NbTa₂Si₆ (space group C222) was studied in GGA-PBE, where its electronic DOS in a window of about ±0.2 eV centered on the Fermi energy equals 0.365 states/eV per atom.
The (10-11) surface of NaIn2 (space group P6/mmm) (5.5 Å film) was studied in r²SCAN, where its electronic DOS in a window of about ±0.2 eV centered on the Fermi energy equals 0.723 states/eV per atom.
a (1 1 0)-oriented α-tungsten surface (11.2 Å thick film) was studied in GGA-PBE, where its electronic DOS in a window of about ±0.2 eV centered on the Fermi energy equals 0.698 states/eV per atom.
Within GGA-PBEsol, a (1 1 0)-oriented Al₂NiCo surface (space group P4/mmm) (6.1 Å thick film) is found to have an electronic DOS in a window of about ±0.2 eV centered on the Fermi energy of 0.608 states/eV per atom, a near-E_F spin polarization of 1.69 % and a max. atomic spin moment m_s of 0.207 μ_B.
Within LDA, a sheet of GeSSe (space group P2/m) (1-layer-thick film) is found to have an electronic DOS in a window of about ±0.2 eV centered on the Fermi energy of 0.163 states/eV per atom.
A (001) film of Mo2Fe (about 13 Å thick ({110} on the underlying cubic axes), with Re for the outermost Mo) was studied in GGA-PBE, where its electronic DOS in a window of about ±0.2 eV centered on the Fermi energy equals 0.990 states/eV per atom, its near-E_F spin polarization equals 1.60 % and its max. atomic spin moment m_s equals 2.368 μ_B.
A (100) film of In6Al (about 12 Å thick, with Mg for the outermost In) was studied in GGA-PBE (remark: doubtful), where its electronic DOS in a window of about ±0.2 eV centered on the Fermi energy equals 0.419 states/eV per atom.
A sheet of MoAsI (space group R3m) (3 layers) was studied in PBE+D3(BJ), where its electronic DOS in a window of about ±0.2 eV centered on the Fermi energy equals 0.452 states/eV per atom.
Within r²SCAN, Ni₂Fe (space group P2/m) is found to have an electronic DOS in a window of about ±0.2 eV centered on the Fermi energy of 0.746 states/eV per atom, a near-E_F spin polarization of -64.98 % and a max. atomic spin moment m_s of 2.942 μ_B.
A (111) film of Au (about 12 Å thick, with Pt for the outermost Au) was studied in GGA-PBEsol, where its electronic DOS in a window of about ±0.2 eV centered on the Fermi energy equals 0.593 states/eV per atom.
CaF2-type cobalt disilicide was studied in WC, where its electronic DOS in a window of about ±0.2 eV centered on the Fermi energy equals 0.339 states/eV per atom and its average v_F equals 7.525 10⁵ m/s.
Within GGA-PBEsol, a (110) film of ScAg (thickness of about 7 Å, with substitution of the outermost Sc by Mg) is found to have an electronic DOS in a window of about ±0.2 eV centered on the Fermi energy of 0.662 states/eV per atom.
Within r2SCAN+SOC, a (0 1 0)-oriented MoTi surface (space group Cmmm) (9.3 Å thick film) is found to have an electronic DOS in a window of about ±0.2 eV centered on the Fermi energy of 1.095 states/eV per atom.
A (110) film of InCu₂La (thickness of about 7 Å, with substitution of the outermost In by Au) was studied in r²SCAN, where its electronic DOS in a window of about ±0.2 eV centered on the Fermi energy equals 0.583 states/eV per atom.
Within r²SCAN, a (112̄0)-oriented disilver fluoride surface (space group P3̄m1) (4.3 Å thick film) is found to have an electronic DOS in a window of about ±0.2 eV centered on the Fermi energy of 0.226 states/eV per atom.
Within GGA-PBEsol, the (110) surface of TaW3 (space group Fm-3m) (9.0 Å film) is found to have an electronic DOS in a window of about ±0.2 eV centered on the Fermi energy of 0.730 states/eV per atom.
Within r²SCAN, the (001) surface of FeB-type HfSi (space group Pnma) (15.6 Å film) is found to have an electronic DOS in a window of about ±0.2 eV centered on the Fermi energy of 0.509 states/eV per atom.
Within r2SCAN+rVV10, Al₃Hf₂ (space group Fdd2) is found to have an electronic DOS in a window of about ±0.2 eV centered on the Fermi energy of 0.466 states/eV per atom.
Within LDA, a (1 1 0)-oriented TaZrC₂ surface (space group P4/mmm) (6.9 Å thick film) is found to have an electronic DOS in a window of about ±0.2 eV centered on the Fermi energy of 0.288 states/eV per atom.
Within LDA, a sheet of WNbS₄ (space group Pm) (1-layer-thick film) is found to have an electronic DOS in a window of about ±0.2 eV centered on the Fermi energy of 0.497 states/eV per atom.
Within r2SCAN+SOC, the (11-20) surface of SrAlGe (space group P-6m2) (8.6 Å film) is found to have an electronic DOS in a window of about ±0.2 eV centered on the Fermi energy of 0.445 states/eV per atom.
Within GGA-PBEsol, the (110) surface of Li (space group Fm-3m) (7.6 Å film) is found to have an electronic DOS in a window of about ±0.2 eV centered on the Fermi energy of 0.486 states/eV per atom.
a (0 0 1)-oriented calcium acetylide surface (space group Cmcm) (11.9 Å thick film) was studied in rSCAN, where its electronic DOS in a window of about ±0.2 eV centered on the Fermi energy equals 0.205 states/eV per atom.
A sheet of TaHfSe₄ (space group C2/m) (1-layer-thick film) was studied in PBE+D3(BJ) (remark: doubtful), where its electronic DOS in a window of about ±0.2 eV centered on the Fermi energy equals 0.385 states/eV per atom.
a (112̄0)-oriented RhLi surface (space group P6̄m2) (7.9 Å thick film) was studied in GGA-PBE (remark: doubtful), where its electronic DOS in a window of about ±0.2 eV centered on the Fermi energy equals 0.908 states/eV per atom.
Within GGA-PBE, a (0 1 0)-oriented ordered Ta₀.₅Nb₀.₅C surface (space group C2/m) (6.3 Å thick film) is found to have an electronic DOS in a window of about ±0.2 eV centered on the Fermi energy of 0.417 states/eV per atom.
Within GGA-PBE, tetratin triphosphide (space group R3̄m) (remark: doubtful) is found to have an electronic DOS in a window of about ±0.2 eV centered on the Fermi energy of 0.316 states/eV per atom.
Al₂LaGe₂ (space group P3̄m1) was studied in PW91+SOC, where its electronic DOS in a window of about ±0.2 eV centered on the Fermi energy equals 0.381 states/eV per atom.
Within revPBE, a (110) film of copper monoselenide (approximately 8 Å thick) is found to have an electronic DOS in a window of about ±0.2 eV centered on the Fermi energy of 0.865 states/eV per atom.
Within GGA-PBE, a (111) film of LiCd (about 8 Å thick, with Zn for the outermost Cd) is found to have an electronic DOS in a window of about ±0.2 eV centered on the Fermi energy of 0.470 states/eV per atom.
a (1 1 0)-oriented L21 AlAu₂Mn surface (9.0 Å thick film) was studied in LDA, where its electronic DOS in a window of about ±0.2 eV centered on the Fermi energy equals 0.489 states/eV per atom, its near-E_F spin polarization equals -29.44 % and its max. atomic spin moment m_s equals 4.122 μ_B.
a (1 0 0)-oriented NiCo₂Si₆ surface (space group I4/mmm) (5.6 Å thick film) was studied in LDA, where its electronic DOS in a window of about ±0.2 eV centered on the Fermi energy equals 0.432 states/eV per atom.